low-density a-InGaZnO$_{4}$ (ρ = 4.75 g/cm³), O atom (bonded to 1 In and 2 Ga; 3.36 Å from the defect) at an O vacancy (charge +2; the missing O was bonded to 2 In and 1 Ga; nearest metals Ga at 1.7 Å, In at 2.5 Å, In at 2.7 Å, Zn at 3.1 Å and In at 3.4 Å); HSE06 on r2SCAN geometries (remark: such values missed their lab check; a learned potential made the glass); quadrupole coupling C_Q of ¹⁷O: 5.43 MHz